- YAg2In intermetallic [Fm-3m, #225]: r2SCAN Ag–In nearest-neighbor distance 3.01 angstrom, Y–Ag nearest-neighbor distance 3.01 angstrom
- La3NiGaS7 [P63]: r2SCAN per-atom electron population of the occupied La(5d) states 1.7, per-atom electron population of the occupied La(4f) states 0.2, barycentre of the filled part of the La 4f band referenced to the valence band edge E_v -1.53 eV, per-atom electron population of the occupied Ni(3d) states 8.5, barycentre of the filled part of the Ni 3d band referenced to the valence band edge E_v -2.14 eV, per-atom electron population of the occupied Ga(4s) states 0.9
- iron silicide Fe5Si [P4/mmm, #123]: r2SCAN mean Bader effective charge Q_B of Fe 0.01 e, mean Bader effective charge Q_B of Si -0.04 e
- rubidium strontium lead fluoride Rb3SrPb2F9 [P-3m1, #164]: HSE06 calculated band gap 4.92 eV
- LaYIn intermetallic [I4mm, #107]: r2SCAN bare Drude plasma energy 2.70 eV, minimum Drude plasma frequency over polarization directions 1.16 eV, energy of the lowest-lying plasmon 11.74 eV, Q_LSP (−ε′/ε″) at 633 nm 0.03, percentage of solar radiation absorbed by an opaque slab 43 %, luminous transmittance of a 10 nm thick film 23 %
- La8Sb5Se [I-4, #82]: r2SCAN+rVV10 atomic volume 31.4 Å³ per atom
- Y3In2Al4 intermetallic [C2/m, #12]: r2SCAN real permittivity ε′ at 633 nm 3.4, absorptive part ε_2 of the complex permittivity for 633 nm light 22
- double perovskite Sr2CaReO6: r2SCAN Re–O nearest-neighbor distance 1.89 angstrom, Ca–O nearest-neighbor distance 2.27 angstrom, Sr–O nearest-neighbor distance 2.51 angstrom
- PtS4F [P-1]: r2SCAN+rVV10 energy above hull (E_hull) 142 meV per atom, E_coh 3.68 eV per atom, theoretical density 4.39 g/cm3, ΔH_f (incl. SOC) -0.449 eV per atom
- RhPd2Al3 intermetallic [P4/mmm, #123]: r2SCAN lightness (L*) 75, redness (a*) 5, b* coordinate in CIELAB colour space 26, CIE 1976 a,b chroma 26
- silver gold antimonide Ag2Au6Sb [C2/m, #12]: r2SCAN interband imaginary permittivity ε″ at 0.5 eV 108, interband imaginary permittivity ε″ at 0.75 eV 59, interband imaginary permittivity ε″ at 1 eV 44, interband imaginary permittivity ε″ at 1.25 eV 34, interband imaginary permittivity ε″ at 1.5 eV 27, interband imaginary permittivity ε″ at 2 eV 14
- calcium gold antimonide Ca2Au15Sb2 [R-3m, #166]: r2SCAN ρλ along the worst axis 28.0 ×10⁻¹⁶ Ω m²
- SrPdGe2 [Cmcm]: r2SCAN strontium electric field gradient (V_zz) 2.53 ×10²¹ V/m², EFG asymmetry parameter η at the Sr site 0.36, Sr quadrupolar coupling constant C_Q (absolute value) 18.7 MHz, max. NQR freq. (Sr) 3.08 MHz, palladium electric field gradient (V_zz) -3.55 ×10²¹ V/m², EFG asymmetry parameter η at the Pd site 0.73
- copper platinum silicide Cu2PtSi [Immm, #71]: r2SCAN formation enthalpy -0.27 eV per atom
- KNaReH9 [Pnma]: r2SCAN shifted to the HSE06 gap absorption threshold for vertical transitions at α = 1 μm⁻¹ 6.76 eV, calculated blueshift of the absorption onset from the bandgap 0.08 eV, absorption threshold for vertical transitions at α = 10 μm⁻¹ 6.85 eV, direct-transition absorption coefficient α(589 nm) 0.00 per μm, ideal solar conversion efficiency of a 0.5 micron thick PV cell without phonon-assisted absorption 0.0 %
- C4H7Cl3O [P21/c, #14]: r2SCAN+rVV10 electron effective mass 1.70 m_0